| Formula | Space group | System | Functional | Remark | Result |
|---|---|---|---|---|---|
| a free-standing (011) film of 8 cation layers cut from monoclinic (P21/c) HfO2 | - | with 1 HCl taken up on each face per 37 Å² cell | one-shot HSE06 on r²SCAN+rVV10 orbitals and geometries | not checked against measurements; sensitive to the arrangement of H | ΔIP vs. bare film (bulk VBM reference, mean of both surfaces) 1.61 eV |
| bare, unpassivated (110) NiAl | - | surface Ni atom (bonded to 6 Al and 4 Ni, and to Cl of the adsorbate; 0.2 Å below the adsorbate-free surface's top heavy atom; one of 2 alike) beside reacted SnCl4 (split into Cl3Sn (on Al and Ni) and Cl (on Al and Ni)), 1.08 nm⁻² coverage | r²SCAN+rVV10 | other products may be lower | smallest bond length d(Ni–Al) 2.38 Å; maximum Ni–Al bond length 2.63 Å; shortest Ni–Ni bond length 2.73 Å; longest Ni-Ni bond distance 2.84 Å; bond length between surface Ni and adsorbate Cl 2.55 Å |
| amorphous gallium-zinc oxide (5:1 Ga:Zn) | - | O atom (of a hydroxyl; neighbours Ga at 1.86 Å (which has 4 O), Zn at 2.15 Å (4 O); H at 0.972 Å; 0.97 Å from the defect) at interstitial H (charge -1; as a hydroxyl; nearest metals Ga at 2.3 Å, Zn at 2.8 Å, Ga at 3.0 Å, Ga at 3.1 Å and Ga at 3.1 Å) | LAK ΔSCF on r²SCAN geometries | a learned potential made the glass; metals trap two of the electrons, and in HSE06 such forms are almost never as stable as charge +1; without the cell's charged background, about 0.2 eV higher per unit of positive charge | O 1s core-level shift (CLS) from the mean O binding energy in the pristine film 0.75 eV |
| amorphous Ta₂O₅ surface bearing 4.7 OH groups per nm² | - | tetrakis(dimethylamido)hafnium adsorbed on a full inhibitor layer of aniline (bound by aniline + OH* → C6H6N* + H2O; 3.9 per nm²), less one molecule per cell,, simulation cell cross-section 1.27 nm² | transition-state theory on ωB97M-V//r²SCAN+rVV10 | not checked against measurements; one patch of a glass that a learned potential made; the slab has a lower form; with estimated vibrations | Arrhenius activation energy for molecular desorption (250 °C) 0.77 eV; lg(k_des/s⁻¹), molecular desorption, T = 150 °C 10.0; lg(k_des/s⁻¹), molecular desorption, T = 250 °C 11.7; lg(k_des/s⁻¹), molecular desorption, T = 350 °C 12.9 |
| quartz (silicon dioxide) | P3₂21 | oxygen–silicon divacancy (V(O)–V(Si)), spin-polarized, total moment 0 μB at charge state +2 and 1 μB at charge state +1, not the lowest-energy structure but a metastable one at charge state +2 | DFT (r2SCAN) | a lower electronic state was found; it has rearranged away from the named sites; one charge is never the lowest (negative U); an unsure charge correction; less sure for a partly filled level; one charge would lose its carrier to a band; such values missed their lab check | reorganisation energy λ for q = +1, starting at the q = +2 equilibrium geometry 3.83 eV |
| dimer-reconstructed Si(100)-(2×1) surface with each dimer atom capped by one H | - | etch step (*Si)SiF3 → *SiF + SiF2(g) (SiF2 leaving; once the site has reacted with 2 HF), 1.18 nm^2 surface supercell | rev-vdW-DF2//r²SCAN+rVV10 | not checked against measurements | ΔE to the adsorbed final state, prior to desorption 1.52 eV |
| AuAl | P2₁/m | vacancy on the gold sublattice, the 2e Au site whose nearest neighbor is Al at 2.61 Å, cell with β = 92° | RPBE + dilute-defect thermodynamics | not checked against measurements | effective defect formation energy in the stoichiometric compound at low temperature 0.74 eV |
| the reaction CHNH* → CH* + NH* on Si/Ti-terminated C54-TiSi2(131) (axes a < b < c) | - | - | harmonic transition-state theory on optB88-vdW//rev-vdW-DF2 | the same calculation in rev-vdW-DF2 missed its lab check on barriers | log10 of the forward rate constant in s⁻¹ at 200 °C 2.5; log10 of the forward rate constant in s⁻¹ at 300 °C 4.5; log10 of the forward rate constant in s⁻¹ at 400 °C 5.9; log10(k_rev/s⁻¹) at 300 °C, per site at unit coverages -6.3 |
| gas-phase ion-pair formation e⁻ + PGMEA → CH3OCH2CH(O)CH3⁻ + CH3CO⁺ + e⁻ | - | parent molecule: 1-methoxy-2-propyl acetate | PBE0-D3(BJ)//ωB97X-D3(BJ) | not checked against measurements | E_th (thermochemical, 0 K) 9.36 eV |
| HfO₂(1̄11) (monoclinic phase, bare surface) | - | top Hf atom (originally bonded to 6 O) carrying 4 CH3COO (the surface has 4 H on its O atoms), 1.31 nm^2 surface supercell | r²SCAN+rVV10 | a state may be metastable; crowded by its periodic images | Bader charge q of the hafnium atom 2.74 e; Σq_Bader over the ligands -3.00 e; Δz of the Hf atom (positive outward) 2.31 Å; shortest Hf-surface bond distance, d_min 1.97 Å; number of surface atoms still bonded to the Hf atom 2 |
| reaction H2* → 2 H* on Ru(0001) precovered with 1.9 PhEt per nm² | - | 1.59 nm² cell, PhEt: ethylbenzene | harmonic transition-state theory on optB88-vdW//rev-vdW-DF2 | the same calculation in rev-vdW-DF2 missed its lab check on clean surfaces' barriers; an adsorbed state may be short-lived | log10 of the forward rate constant in s⁻¹ at 200 °C 12.3; log10 of the forward rate constant in s⁻¹ at 300 °C 12.4; log10 of the forward rate constant in s⁻¹ at 400 °C 12.5 |
| gas-phase reaction AlHF2 → AlHF + F | - | - | a collision-limit estimate on PBE0-D3(BJ) | not checked against measurements | log₁₀ of the upper-bound high-pressure-limit rate coefficient in s⁻¹ at 200 °C -52.3; log₁₀ of the upper-bound high-pressure-limit rate coefficient in s⁻¹ at 300 °C -40.2; log₁₀ of the upper-bound high-pressure-limit rate coefficient in s⁻¹ at 400 °C -31.7 |
| wurtzite Al0.75Sc0.25N with Zn on 2.08% of the cation sites and O on 2.08% of the anion sites | - | stress-free, one quasi-random Al35Sc12ZnN47O cell | r²SCAN+rVV10 | - | mean Born effective charge of nitrogen at right angles to the c axis -2.70 e; average Born effective charge of N, ∥ c -2.85 e; mean Born effective charge of oxygen at right angles to the c axis -2.41 e; average Born effective charge of O, ∥ c -2.56 e |
| monoclinic P21/c HfO₂ doped with 12.5% Ti on the cation sites | - | epitaxial constraint: polar phase (001), biaxial strain -2%, orientation of lowest energy for this phase, 1 SQS, Hf₂₈Ti₄O₆₄ | HSE06 on r²SCAN+rVV10 geometries | not checked against measurements | calculated band gap E_g (counting any defect levels) 4.72 eV |
| scandium trialuminide | Pm3̄m | free-standing 0.94 nm thick (111) film, 4 ML, T = 300 K, I ∥ [101̄] | DFT (r2SCAN) | not checked against measurements | ballistic conductance per unit width at E − E_F = -0.2 eV 4.51 G₀/nm; ballistic conductance per unit width at E − E_F = -0.1 eV 5.47 G₀/nm; ballistic conductance per unit width at E − E_F = +0.1 eV 5.60 G₀/nm; ballistic conductance per unit width at E − E_F = +0.2 eV 4.84 G₀/nm |
| bare germanium (001) surface with a 2×1 reconstruction | - | band of the Si-H stretch of SiH3 bonded to Si (the lower in wavenumber of 2 such; one mode per cell) at the reacting site after the step Si2H6(g) → Si2H5* + H* (at neighbouring atoms of two dimers in one row (bare Ge and bare Ge)), supercell cross-section 2.6 nm² | DFT (PBEsol) | the product may have lower forms | mean bond distance of the stretching bonds 1.513 Å |
| iridium | Fm3̄m | V on Ir's site at the 1/2⟨110⟩ 60° dislocation, Burgers vector b = 1/2⟨110⟩, ξ = ⟨110⟩, glide on (111), linear defect density of 1 per 8.1 Å | DFT (PBEsol) | the same calculation in r2SCAN missed its lab check in other metals | defect–dislocation interaction energy, with attraction counted as positive 0.21 eV |
| single adsorbed ruthenium atom on (110)-oriented tungsten strained 1.5% in biaxial tension | - | - | DFT (PBEsol) | the same calculation in r2SCAN+rVV10 missed its lab check on metal adatoms | adatom binding energy relative to the free atom (negative = bound) -7.682 eV |
| K–Bi pair (neutral atoms, isolated) | - | lowest state found, E(AB) − E(A) − E(B) | scalar-relativistic r²SCAN | not checked against measurements | interatomic potential at 0.3 Å 9062.4 eV; interatomic potential at 0.35 Å 6114.9 eV; interatomic potential at 0.4 Å 4236.0 eV; interatomic potential at 0.45 Å 3012.9 eV; interatomic potential at 0.5 Å 2207.2 eV; interatomic potential at 0.6 Å 1266.6 eV |
| gas-phase ion-pair formation e⁻ + ZrCpCl2 → ZrCl2⁺ + Cp⁻ + e⁻ | - | - | r²SCAN-D4//ωB97X-D3(BJ) | not checked against measurements | E_th (thermochemical, 0 K) 10.09 eV |
| GaN (wurtzite), Li content 2.08% and Zr content 4.17% of cation sites | - | stress-free, Ga₄₅Zr₂LiN₄₈ SQS supercell, one configuration | r²SCAN+rVV10 | not checked against measurements | basal-plane static dielectric constant at fixed strain 9.93; clamped static relative permittivity along the c axis 11.26 |
| Ruddlesden-Popper phase Ca₄Sn₃O₁₀ | - | cell and ions fully relaxed at 0 GPa, P21/c, Ruddlesden-Popper prototype axes ordered a ≤ b | DFT (PBEsol) | the Ruddlesden-Popper cell can't hold tilts that may lower it | lattice parameter along the a axis 3.979 Å; b-axis length 3.979 Å; length of lattice vector c 27.593 Å; V_f.u. 218.25 Å³ |
| the aqueous cleavage of the Si-O bond of SiH-O at a corner of the cage Si4O6, whose other corners bear H (a cluster model of hydrogen silsesquioxane) by water (helped by H3PO4) | - | 3 further explicit waters, etchant at 1 mol/L, associative path | PBE0-D3(BJ)/SMD//B3LYP-D4 | this method missed its lab check | Gibbs free energy of the third intermediate (adduct) relative to the separated reactants at 25 °C 36.2 kJ mol⁻¹; Gibbs energy of the fourth transition state relative to the separated reactants (Si-O breaks and 3 H transfers, 25 °C) 45.8 kJ/mol; G_rel of the product complex (25 °C, reference: infinitely separated reactants) -63.4 kJ mol⁻¹ |
| amorphous indium-zinc oxide (2:1 In:Zn) | - | O atom (neighbours Zn at 2.09 Å (which has 5 O), Zn at 2.14 Å (5 O), In at 2.22 Å (6 O), In at 2.25 Å (5 O); 2.76 Å from the defect) at an O vacancy holding one H (charge 0; as H on metal; the missing O was bonded to 3 In; nearest metals In at 2.0 Å, In at 2.0 Å, In at 2.7 Å, In at 3.4 Å and In at 3.5 Å) | HSE06 on r²SCAN geometries | not checked against measurements; a learned potential made the glass; it may ionize in a larger cell; this form is never the stable one in HSE06 | A_iso(¹⁷O) -40.3 MHz; principal ¹⁷O hyperfine coupling constant of smallest magnitude -31.1 MHz; intermediate-magnitude ¹⁷O A-tensor principal component -31.6 MHz; largest-magnitude principal value of the ¹⁷O hyperfine tensor -58.3 MHz |